r2SCAN+D4 predicts that hexagonal Bi2Ge2Te5 (space group P-3m1) has a B0 of 31 GPa. r2SCAN+U gives cubic Lu5Cu3O12 (space group I213, No. 199) a B0 of 127 GPa.